Q: What does ωB97M-V/SMD//B3LYP-D4 give for the second intermediate (Int2) in aqueous F⁻ cleavage of the Si-Si bond in the Si(SiH3)(OH)2-SiH3 silicon cluster model (2 further explicit waters, etchant at 1 mol/L, associative path; at this point: with the bond broken and a new group on the center)?
A: The intrinsic atomic orbital charge on the central Si is 1.57 e, the intrinsic atomic orbital charge on the leaving Si is -0.24 e and the Si-F Wiberg bond order (new bond) is 0.58.

Q: What does binary-encounter-Bethe (BEB) theory on G0W0 levels//ωB97X-D3(BJ) give for gaseous C5F12 (name: perfluoropentane) (remark: this method missed its lab check)?
A: The peak total electron-impact ionization cross section is 20.5 Å².

Q: What does HSE give for the vacancy–gallium complex (V_O–Ga_Al) in α-Al2O3 (total magnetic moment 0 μB for q = 0 and 1 μB for q = -1)?
A: The transition level above valence band (0/-1) is 7.17 eV and the transition level below conduction band (0/-1) is 0.95 eV.

Q: What does transition-state theory on r2SCAN+rVV10 give for the reaction B-O + H2S → B-SH + H-O of one molecule with one B-O bond in BPSG oxide with atomic ratios B/Si = 3/14 and P/Si = 2/14 (simulation cell Si28B6P4O75) (for cleavage of an individual 1.37 Å B–O bond chosen for a low-lying transition state, target B bearing 3 O, departing O shared by 1 B and 1 Si, bridging angle 127°) (remark: not checked against measurements; the glass is a bond-switching model; no tunnelling or back reaction)?
A: The log10 of the prefactor in s⁻¹ (including the zero-point term, 25 °C) is 13.8, the log10 of the rate constant in s⁻¹ (once the molecule is beside the bond, 400 °C) is 4.0, the log10 of the rate per bond in s⁻¹ (in equilibrium with the gas at 1 bar, 400 °C) is -3.0, the log10 of the prefactor in s⁻¹ (including the zero-point term, 400 °C) is 12.9, the log10 of the rate constant in s⁻¹ (once the molecule is beside the bond, 900 °C) is 7.5 and the log10 of the rate per bond in s⁻¹ (in equilibrium with the gas at 1 bar, 900 °C) is 0.6.

Task: estimate the optB86b-vdW on r2SCAN geometries result for vacancy-assisted osmium migration in NiSi in Pnma (at a Ni lattice site with a paired Ni vacancy, cell axes ordered b < a < c) (remark: not checked against measurements).
Answer: solute-vacancy binding energy (positive if they attract) 0.12 eV

Q: What does r2SCAN+rVV10 give for one N2 molecule in silicon-rich hydrogenated amorphous silicon nitride (SiN:H) with 13% H (modelled as Si52N56H16) (at one cell's lowest site, centred 2.09 Å from the nearest atom of the undisturbed glass, closest contact N to H 2.23 Å) (remark: not checked against measurements; the glass is a bond-switching model; for the intact gas, which may also react with the glass)?
A: The solution energy (from the free gas, negative if bound) is 0.27 eV and the zero-point correction to the solution energy is 0.05 eV.

Task: estimate the HSE result for Si on La's site in hexagonal La2O3 in P-3m1 (net spin 1 μB at charge 0 and 0 μB at charge -1, in a metastable form at charge -1) (remark: one charge is never the lowest (negative U); depends on the cell's size).
Answer: transition level above valence band (0/-1) 4.85 eV and transition level below conduction band (0/-1) 0.38 eV

Task: estimate the HSE06+D3(BJ)//r2SCAN+rVV10 result for monolayer MoTe2 with an adsorbed Au_4 cluster (lowest-lying isomer found, unreacted with the support) (remark: the same calculation in r2SCAN+rVV10 missed its lab check).
Answer: binding energy per atom against isolated adatoms (positive if bound) 0.88 eV, binding energy per atom against free atoms (positive if bound) 2.26 eV and energy to split into adsorbed clusters of 2 and 2 atoms 1.19 eV

Q: What does r2SCAN+rVV10 give for a shorted capacitor of wurtzite Al0.67Sc0.33N (0001) on Pt(111) and under Nb-ended NbN(111) (8 cation planes thick, ordered alloy with zigzag chains of the rarer cation, fcc Pt and rock-salt NbN strained to fit the film, abrupt single-domain model, polarized toward the top interface, planes counted from the interface that the polarization points away from) (remark: not checked against measurements; the top electrode is strained by up to 5.0%)?
A: The mean cation Bader charge in cation plane 1 is 2.23 e, the mean cation Bader charge in cation plane 2 is 2.23 e, the mean cation Bader charge in cation plane 3 is 2.23 e, the mean cation Bader charge in cation plane 4 is 2.23 e, the mean cation Bader charge in cation plane 5 is 2.23 e and the mean cation Bader charge in cation plane 6 is 2.23 e.

Task: estimate the HSE06 on r2SCAN+rVV10 geometries result for wurtzite AlN alloyed with Be and Ge at 4.17% and 4.17% of the cation sites, respectively (stress-free, single Al44Be2Ge2N48 special quasirandom structure, collective polarization reversal through the hexagonal-BN-like intermediate) (remark: not checked against measurements).
Answer: switching barrier 245.1 meV per formula unit

Q: What does r2SCAN on PBEsol geometries give for Mo_Nb at the 1/2⟨111⟩ screw dislocation in Nb in Im-3m (b = 1/2⟨111⟩, ξ ∥ ⟨111⟩, defect repeated periodically every 8.5 Å along the line) (remark: this method missed its lab check in other metals; only the best place tried, as it's hardly bound or is repelled)?
A: The binding energy to the dislocation (positive if they attract) is -0.01 eV.

Task: estimate the RPBE on r2SCAN geometries result for the recoil ejection of F from the surface of rearranged form of fluorinated rutile TiO2(110), with terminal F and bridging F (fluorine at the very top of the slab, attached through 1 F–Ti bond, recoiling perpendicularly outward, 0 K, 1.15 nm² cell) (remark: not checked against measurements).
Answer: frozen-atom removal energy (to take neutral F far away with every atom frozen) 5.52 eV

Task: estimate the rev-vdW-DF2 result for the band of the symmetric C-H stretch of CH3 bonded to N (one mode per cell) at the reacting site after the step (O)2Hf(NEtMe)2* + H2O → (O)2Hf(NEtMe)(OH)* + HNEtMe (earlier: Hf(NEtMe)4 binds at O-H and loses NEtMe as HNEtMe, then the grafted group loses NEtMe as HNEtMe to another O-H) on amorphous SiO2 with 4.1 OH per nm² (1.5 nm² cell) (remark: not checked against measurements; one small patch, and a learned potential made the glass; the product may have lower forms).
Answer: infrared intensity (per cell, field normal to the surface) 1.5 km/mol

Task: estimate the PBEsol ΔSCF on HSE06 geometries result for an O atom (bonded to 3 Hf at 1.92 to 2.13 Å; 3.9 Å from the defect's centre; 3.2 Å into the amorphous HfO2 from the other interface) at an O vacancy (charge +2; 5.5 Å into the amorphous HfO2 from the interface) in a stack of HfO2 on SiO2 (both amorphous) (remark: atoms' shifts narrowly missed their lab check; one small model of the interface).
Answer: core-level O 1s binding-energy shift (relative to the mean line inside the amorphous HfO2 without the defect) 0.32 eV, initial-state part of the O 1s shift (relative to the mean line inside the amorphous HfO2 without the defect) 0.25 eV and final-state (screening) part of the O 1s shift (relative to the mean line inside the amorphous HfO2 without the defect) 0.07 eV

Q: What does rev-vdW-DF2 give for solid Tb(bipy)(hfac)3 (molecular solid with P-1 symmetry, 4-formula-unit primitive cell, idealized ordered version of a disordered crystal) (remark: this method missed its lab check on differences between like compounds; this functional's sublimation energies depend on the pseudopotentials)?
A: The static sublimation energy (no vibrations) is 166.0 kJ/mol, the sublimation enthalpy at 298 K (estimated as the static energy minus 2RT) is 161.1 kJ/mol, the energy to separate the crystal into unrelaxed molecules is 181.8 kJ/mol and the energy change of a free molecule on relaxing from its shape in the crystal is -15.8 kJ/mol.

Q: What does LDA give for layered hexagonal (held flat) AlN with In on 8.33% of the cation sites and Gd on 8.33% of the cation sites (stress-free, one quasi-random Al40In4Gd4N48 cell) (remark: not checked against measurements)?
A: The lattice constant a is 3.368 Å and the lattice constant c is 4.311 Å.